Calculated properties

With rev-vdW-DF2, we obtain for Ta(NH3)_ad on N-term. ε-TaN(10-11) a shortest bond from adsorbate Ta to surface N of 2.02 Å, a shortest bond from adsorbate Ta to surface Ta of 2.78 Å, a Ta-N bond length within the adsorbate of 2.27 Å and a N-H bond length within the adsorbate of 1.03 Å.